| formula | space group | case | theory | remark | result |
|---|---|---|---|---|---|
| low-density a-InGaZnO4 model with ρ = 4.75 g·cm⁻³ | - | O atom (neighbours Ga at 1.86 Å (which has 4 O), Ga at 1.86 Å (3 O), In at 2.11 Å (5 O); 2.97 Å from the defect) at interstitial H (charge -1; as H on metal; nearest metals Ga at 1.5 Å and In at 3.3 Å) | LAK on r2SCAN geometries | such values missed their lab check; a learned potential made the glass; usually not the lowest form at this charge | nuclear quadrupole coupling constant C_Q of ¹⁷O 4.45 MHz; ηQ 0.23 |
| monoclinic HfO2 | P21/c | Hg on Hf's site, net spin 1 μB at charge -1 and 0 μB at charge -2 | HSE | the host also self-traps holes; such barriers missed their lab check, and real ones can be far lower | Eb,p (classical, CC diagram, q = -2 before capture) 0.22 eV; Eb (Marcus), hole capture, q = -2 0.08 eV |
| cubic RhAl | No. 221 | bound N–vacancy pair, with the vacancy on the Rh site,, N adjacent to 4 Al and 1 Rh | PBEsol on rescaled r2SCAN geometries | not checked against measurements | binding energy of interstitial nitrogen to the vacancy excluding ZPE (positive for attraction) 2.25 eV; N–vacancy binding energy (relative to interstitial N, positive for attraction, with r2SCAN ZPE correction) 2.25 eV |
| uncovered (0001) face of ruthenium | - | Si atom (bonded to 3 Ru of the surface) of reacted SiH2I2 (split into Si (on Ru), 2 × H (on Ru) and 2 × I (on Ru)), θ = 0.99 nm⁻² | r2SCAN ΔSCF on r2SCAN+rVV10 geometries | its lab check passed, but had no case like this; other products may be lower | Si 2p3/2 core-level binding energy (CLBE, Fermi-level reference, aligned to one measured peak) 98.42 eV |
| amorphous SiO2 with 4.1×10¹⁴ OH/cm² | - | RuO4 adsorbed on a full inhibitor layer of methanesulfonic acid (bound by MeSO3H + OH* → CH3SO3* + H2O; 3.4 per nm²), less one molecule per cell,, 1.45 nm² surface unit cell | optB88-vdW//r2SCAN+rVV10 | not checked against measurements; one patch of a glass that a learned potential made; the slab has a lower form | molecular adsorption energy (negative if bound) -0.67 eV |
| single Zn atom on freestanding pristine monolayer 1T-SnS2 | - | - | HSE06+rVV10 on r2SCAN+rVV10 geometries | the same calculation in r2SCAN+rVV10 missed its lab check; may not be converged | energy at the top of the pass-through barrier, relative to the atom far from the sheet 2.66 eV |
| gas-phase reaction SeH(iPr) → SeH + iPr | - | - | a collision-limit estimate on PBE0-D3(BJ) | not checked against measurements | upper-limit estimate of log10(k∞ / s⁻¹) at T = 200 °C -9.2; upper-limit estimate of log10(k∞ / s⁻¹) at T = 300 °C -4.5; upper-limit estimate of log10(k∞ / s⁻¹) at T = 400 °C -1.2 |
| the reaction CHCHCHCC* → CHCHCH* + C2* on Si-terminated CoSi2(111) precovered with 16.1 Si per nm² | - | 1.12 nm² cell | harmonic transition-state theory on RPBE//rev-vdW-DF2 | the surface itself rearranges; the products may have a lower form, or attract | log10 of the reverse rate constant in s⁻¹ at 300 °C, per site at unit coverages 8.0 |
| Mo(110), with half a layer of O in threefold hollows (2×1) | - | C atom (in CH3; bonded to 3 H, and to 3 Mo of the surface) of reacted AlMe2Cl (split into CH3AlCl (on Mo and O) and CH3 (on Mo)), coverage 0.89 per nm² | RPBE ΔSCF on r2SCAN+rVV10 geometries | its lab check passed, but had no case like this; other products may be lower | C 1s core-level binding energy (CLBE, Fermi-level reference, aligned to one measured peak) 283.82 eV |
| a-In–Ga–Zn–O with cation ratio In:Ga:Zn = 4:1:1 | - | In atom (neighbours O at 2.10, 2.14, 2.18, 2.21 and 2.23 Å; H at 2.05 Å; nearest metal In at 3.21 Å; 2.05 Å from the defect) at an O vacancy holding two H (charge +2; as one H on metal and a hydroxyl; the missing O was bonded to 3 In and 1 Ga; nearest metals In at 2.2 Å, In at 2.2 Å, In at 2.3 Å, Ga at 2.4 Å and In at 3.1 Å) | LAK ΔSCF on r2SCAN geometries | not checked against measurements; a learned potential made the glass; without the cell's charged background, about 0.2 eV higher per unit of positive charge | core-electron binding energy shift ΔCEBE of In 3d from the In mean in the defect-free film -0.02 eV |
| the aqueous conversion of [Zn(C7H6N2)(H2O)5]²⁺ (octahedral, singlet, ligand bound by 1 ring N, protonated at ring N) to [Zn(C7H6N2)(H2O)3]²⁺ (tetrahedral, singlet, ligand bound by 1 ring N, protonated at ring N) | - | balanced by liquid water; ligand, in any protonation state: benzimidazole | r2SCAN-D4/SMD//B3LYP-D4 with no outer waters | not checked against measurements | ΔG° at 25 °C 24.3 kJ/mol |
| isolated neutral Ni–Hg diatomic system | - | lowest state identified, atoms colliding head-on, vs. initial relative kinetic energy | scalar-relativistic LDA | not checked against measurements | distance of closest approach at 1 eV 1.948 Å; distance of closest approach at 3 eV 1.793 Å; distance of closest approach at 10 eV 1.601 Å; distance of closest approach at 30 eV 1.384 Å; distance of closest approach at 100 eV 1.124 Å; distance of closest approach at 300 eV 0.886 Å |
| a-In–Ga–Zn–O with cation ratio In:Ga:Zn = 3:1:1 | - | O atom (bonded to 2 In and 1 Zn; 3.11 Å from the defect) at interstitial H (charge -1; as a hydroxyl; nearest metals Ga at 2.4 Å, Zn at 2.7 Å, Ga at 2.8 Å, Zn at 2.8 Å and Zn at 3.0 Å) | LAK on r2SCAN geometries | such values missed their lab check; a learned potential made the glass; it may ionize in a larger cell; metals trap two of the electrons, and in HSE06 such forms are almost never as stable as charge +1; includes a lasting rearrangement of the glass | nuclear quadrupole coupling constant C_Q of ¹⁷O 4.44 MHz |
| a-Ga-Zn-O (Ga:Zn = 5:1) containing an H_i defect | - | 174-atom cell, configuration 1 | HISS + transition-state theory with r2SCAN prefactors | a learned potential made the glass; the activation energy is too high, to judge by measurements | Arrhenius activation energy of the defect diffusivity (q = +1, 100–400 °C) 1.56 eV; log10 of the pre-exponential factor of the diffusion coefficient in cm²/s, q = +1, from 100 to 400 °C -1.0 |
| amorphous Al2O3 with 7.2×10¹⁴ OH/cm² | - | bis(ethylbenzene)molybdenum adsorbed on a full inhibitor layer of butylphosphonic acid (bound by BuPO3H2 + OH* → PC4H10O3* + H2O; 5.4 per nm²), 1.11 nm² surface unit cell | r2SCAN+rVV10 | crowded by its periodic images; one patch of a glass that a learned potential made; the reference layer relaxed to a lower form; the slab has a lower form | closest H···O contact, H of the molecule to O of an inhibitor 2.42 Å; h(Mo) of the precursor above the uppermost heavy atom of the unperturbed layer 0.5 Å; total Bader charge of the adsorbed molecule 0.02 e |
| reaction Ti(N(CH3)2)3(Cp)* → Ti(cyclo[CCHCHCHCH])(N(CH3)2)3* + H* on Al-terminated Al3Ti(110) | - | - | optB88-vdW//rev-vdW-DF2 | the same calculation in rev-vdW-DF2 missed its lab check | forward activation barrier from the adsorbed reactant 1.18 eV; apparent activation energy relative to the gas-phase reactant -0.06 eV |
| a-In–Ga–Zn–O with cation ratio In:Ga:Zn = 2:1:2 | - | In atom (neighbours O at 2.12, 2.15, 2.17, 2.20 and 2.24 Å; nearest metal Ga at 2.96 Å; 2.19 Å from the defect) at an O vacancy (charge +1; the missing O was bonded to 2 In and 2 Zn; nearest metals Zn at 1.8 Å, Zn at 1.9 Å, In at 2.2 Å, In at 2.6 Å and Ga at 3.3 Å) | HSE06 on r2SCAN geometries | not checked against measurements; a learned potential made the glass; it may ionize in a larger cell; this method's Ga and In couplings were 30 to 70% too small in two measured radicals; the isotropic part lacks core polarization; this form is never the stable one in HSE06 | isotropic hyperfine constant A_iso of ¹¹⁵In 296 MHz; weakest principal hyperfine coupling to the indium-115 nucleus 277 MHz; second-strongest principal hyperfine coupling to the indium-115 nucleus 280 MHz; principal hyperfine parameter Aii of ¹¹⁵In (largest in magnitude) 331 MHz |
| aqueous cleavage of the Al-N bond of Al(OH)2(H2O)-NHAl(OH)2(H2O) (a cluster model of AlN) by H2O2 (keeping its O-O bond) | - | 3 additional explicit waters, etchant concentration 1 mol/L, via initial coordination of the entering group to the metal | PBE0-D3(BJ)/SMD//B3LYP-D4 | this method missed its lab check; the metal has fewer neighbors than in many solids, so may react far more easily than its film; the metal may hold too few waters; ωB97M-V's barriers on metals are below measured ones; forms with a further bridge, which can be much lower, were left out | maximum Gibbs energy rise from the reactants or any minimum to a later transition state at 25 °C 66.2 kJ/mol; log10 of the Eyring rate constant per bond (s⁻¹) at 25 °C and 1 M etchant 1.2 |
| gaseous CrS3 | - | name: chromium trisulfide | PBE0-D3(BJ)//ωB97X-D3(BJ) | not checked against measurements; not a one-electron transition, so may not be a spectrum's first strong band | electron affinity (vertical) 3.43 eV; vertical detachment energy (VDE) of the anion 3.57 eV |
| shandite-type Rh3Pb2Se2 | - | r2SCAN-relaxed structure | HSE06 + Boltzmann transport with a constant mean free path | the same calculation in r2SCAN missed its lab check; the mean Hall coefficient's sign depends on the scattering that is assumed | 1/(e·abs(mean RH)) at 295 K 1.37 ×10²² cm⁻³; 295 K Hall mobility per nm of MFP 1.50 cm²/Vs |
| silicon (amorphous, hydrogenated, 10 at.% H, cell formula H12Si108) | - | one H2O molecule, energetically preferred site in one glass model, centered 2.69 Å from the nearest atom of the unperturbed network, closest approach H–H at 1.89 Å, guest at rest | r2SCAN+rVV10 | a learned potential made the glass; for the intact gas, which may also react with the glass | net charge of the molecule from Bader analysis -0.04 e; largest bond distance within the molecule 0.970 Å; largest single-atom displacement of the glass network 0.05 Å; strain energy E_strain of the host glass 0.01 eV |
| gas-phase dissociative electron attachment e⁻ + TiCpBr3 → TiCpBr2⁻ + Br | - | - | B2GP-PLYP-D3(BJ)//ωB97X-D3(BJ) | not checked against measurements | thermochemical threshold at 0 K 1.81 eV |
| Ta((CH3)3CN)(N(CH3)2)2 adsorbed on Al-terminated Al3Ta(110) | - | - | rev-vdW-DF2 | this method missed its lab check | reaction energy to form it from solid tantalum and gaseous CH4, NH3 and H2 3.90 eV |
| AlN(10-10) with NH2 and H coadsorbed on all surface Al and N sites, respectively (one per site) | - | reaction N-AlMe(OiPr)* + N → N-Al(OiPr)(CH2)* + NH (hydrogen abstraction by a radical; following N-H* + AlMe2(OiPr) → N-AlMe(OiPr)* + CH4; the grafted Al is bonded to one N and one NH2 of the surface), 0.93 nm² surface cell | transition-state theory on rev-vdW-DF2//r2SCAN+rVV10 | not checked against measurements; the products lie above the transition state | log10 of the pseudo-first-order rate constant (s⁻¹) for reaction of a free site with the gas at 1 Torr and 100 °C 0.3; log10 of the pseudo-first-order rate constant (s⁻¹) for reaction of a free site with the gas at 1 Torr and 200 °C 1.2; log10 of the pseudo-first-order rate constant (s⁻¹) for reaction of a free site with the gas at 1 Torr and 300 °C 1.9; log10 of the pseudo-first-order rate constant (s⁻¹) for reaction of a free site with the gas at 1 Torr and 400 °C 2.3; log10 surface reaction rate constant (s⁻¹, from the adsorbed state, 100 °C) 5.1; log10 surface reaction rate constant (s⁻¹, from the adsorbed state, 200 °C) 6.7 |
| nitrided SiO2/4H-SiC (polar faces) | - | C atom (bonded to 1 O at 1.57 Å and 3 Si at 1.92 to 2.00 Å; 2.0 Å from the defect's centre; 0.8 Å into the 4H-SiC from the interface at the C face (000-1) of 4H-SiC) at interstitial H (charge +1; 0.8 Å into the amorphous SiO2 from the interface at the C face (000-1) of 4H-SiC) in a stack | HSE | one small model of the interface | ground-state IAO charge of C -0.57 e |
| Si (Fd-3m) doped with 1.85 at.% substitutional In (9.2×10²⁰ cm⁻³) | - | periodic dopants in charge state q = 0, undoped lattice parameters from r2SCAN, w/o SOC | TASK on r2SCAN geometries | the same calculation in HSE06 missed its lab check | theoretical change in the gap between the host-like VBM and CBM on doping -0.254 eV |
| Σ19 (116)[1-10] symmetric tilt grain boundary in CsCl-type NiAl | - | - | LAK + Landauer transport | the same calculation in r2SCAN missed its lab check on pure metals' clean boundaries | RA 0.565 fΩ m²; mean reflection coefficient for electrons 35.8 %; ballistic Landauer conductance per unit area 0.6332 ×10¹⁵ S/m² |
| an adlayer of atomic F on Si-terminated PtSi(011) (axes b < a < c) | - | 1.58 nm² cell | r2SCAN+rVV10//rev-vdW-DF2 | not checked against measurements; the surface itself rearranges; at best metastable in rev-vdW-DF2; may be far too high, as forms that rebuild the surface were set aside | adlayer formation energy per adsorbate at 11.4/nm², with gas-phase F2 as the reference state -3.91 eV |
| MgO (100) surface, no adsorbates | - | reaction Mg* + 2 HCl(g) + CO(g) → Mg vacancy holding 2 H + MgCl2(CO)(g) at a top Mg atom (originally bonded to 5 O), surface unit cell of 1.41 nm² | rev-vdW-DF2//r2SCAN+rVV10 | not checked against measurements | total reaction energy per atom removed 0.62 eV |
| tetragonal (P42/nmc) HfO2 with Al on 6.25% of the cation sites and compensating vacancies on 1.56% of the O sites | - | clamped to the polar phase's (111) plane at -2% biaxial strain, in its own lowest orientation, one quasi-random Hf30Al2O63 cell | r²SCAN | not checked against measurements; the tetragonal cell is distorted, and is tetragonal only on average | short lattice constant of the pseudocubic cell 5.044 Å; intermediate pseudocubic lattice parameter 5.056 Å; longest cell edge in the pseudocubic setting 5.186 Å |
| wurtzite GaN | - | vacancy–hydrogen complex (V_Ga–H_i), charge +1, spin 3/2, about Cs symmetry, nucleus: Ga with 4 N at 1.93 to 1.95 Å, 1.95 Å from the atom with the most spin, mean of 2 alike | HSE | a state with opposed spins is lower; the ground state is unsure; the isotropic part lacks core polarization | principal value of A(⁶⁹Ga) closest to zero -30.4 MHz; intermediate-magnitude principal value of the ⁶⁹Ga hyperfine tensor -33.0 MHz; largest-magnitude principal value of the ⁶⁹Ga hyperfine tensor -33.9 MHz |
| Si(100)-(2×1) with 0.5 ML NH2 and 0.5 ML H (one of each on every dimer, NH2 all on one side of the row) | - | band of the symmetric N-H stretch of NH2 bonded to Si (the higher in wavenumber of 2 such; one mode per cell) at the reacting site after the step N-H* + MoO2Cl2 → N-MoO2Cl* + HCl, 1.2 nm² supercell | GGA-PBEsol | the product may have lower forms | harmonic frequency 3421 1/cm |